First-principles data

crystal; symmetry; system; method; remark; electron effective mass [m_e]
LiNaS4Sc2; No. 156; superlattice with 2/2 periodicity; DFT-r2SCAN; -; 0.84
CsBrCl2; R-3m; -; MS2; -; 1.12
CsNaZn2AsP; P4mm; 1 + 1 superlattice; DFT-r2SCAN; -; 0.25
F2MgP2Sr2Zn; No. 115; superlattice with 1/1 periodicity; mBJ; -; 0.47
Ag2AlO4Sc; No. 10; superlattice with 1/1 periodicity; DFT-PBEsol; -; 0.54
Br2HSc; No. 194; -; r²SCAN+D3(BJ); -; 1.65
BaBiGa; No. 156; -; DFT-PBEsol; doubtful: the gap is so narrow that the bands may be inverted; 0.32
Ba2Ca2SeSTe2; Pm; 1 + 1 superlattice; DFT-r2SCAN; doubtful; 0.40
AgAlBrGaS3; No. 6; superlattice with 2/2 periodicity; DFT-r2SCAN; -; 0.30
MgYCuAs2; P3m1; -; DFT-PBEsol; doubtful: the gap is so narrow that the bands may be inverted; 0.47
AlCu2GaO4; No. 164; superlattice with 1/1 periodicity; DFT-r2SCAN; -; 0.57
Mg3S2Te2Zn; No. 25; -; DFT-PBEsol; -; 0.21
FeLiNbSn; No. 216; -; mBJ; -; 0.40
SrLiBiTe3; P21/m; -; DFT-r2SCAN; -; 0.23
GeO6SiSr2; No. 123; superlattice with 1/1 periodicity; DFT (LDA); -; 0.26
Ge2HfO8Ti; No. 82; superlattice with 1/1 periodicity; MS2; doubtful; 6.96
BaH2In2Sn2Sr; No. 7; superlattice with 2/2 periodicity; DFT-PBEsol; doubtful; 0.24
NaAgCu2Zr2S6; C2/m; 2 + 2 superlattice; DFT-PBEsol; doubtful; 0.53
Li2TaNbO4; P-3m1; 2 + 2 superlattice; DFT-r2SCAN; -; 2.17
Cs3Rb3TeSe5; P31m; 1 + 1 superlattice; rMGGAC; -; 0.42
C2CsN2Rb; No. 6; superlattice with 1/1 periodicity; DFT-r2SCAN; -; 0.73
AgCdP2Sc; No. 156; -; BEEF-vdW; doubtful; 0.19
AsS2Te; No. 1; -; DFT-PBEsol; doubtful; 0.27
AgBr2K; No. 59; superlattice with 2/2 periodicity; DFT (LDA); -; 0.28
Ba2CsKSb2; No. 164; superlattice with 1/1 periodicity; TPSS; -; 0.35
InN2Sc; No. 113; superlattice with 2/2 periodicity; DFT-PBEsol; -; 0.39
CuLiO2Sr; No. 115; superlattice with 2/2 periodicity; DFT-HSE06; -; 0.45
GeS2Se2Si; No. 4; superlattice with 2/2 periodicity; rVV10; -; 0.75
CsMg2RbSb2; No. 99; -; DFT-r2SCAN; -; 0.30
CsRbH2Te2; P21/m; 2 + 2 superlattice; DFT-HSE06; -; 0.37
MgS2Zn; No. 156; superlattice with 1/1 periodicity; WC; -; 0.19
SnMgSeTe; P63mc; -; GLLB-SC; -; 0.37